ScLi2BS4 (space group I-4) by HSE06 -> volume 19 Å³/atom
ZnCdO2 (space group P4/mmm) by r²SCAN -> volume 12 Å³/atom
AgIrTe4 (space group P2/m), external pressure of 1 GPa by LDA -> volume 24 Å³/atom
AlNiPdZr (space group F-43m) by r²SCAN -> volume 15 Å³/atom
CoCdOS (space group P4/nmm) by r²SCAN (remark: doubtful) -> volume 16 Å³/atom
Al4PSb3 (space group Amm2) by PBEsol -> volume 27 Å³/atom
MgIn3 (space group I4/mmm) by OFR2 -> volume 24 Å³/atom
Al4PdIr (space group C2/m) by PBEsol -> volume 14 Å³/atom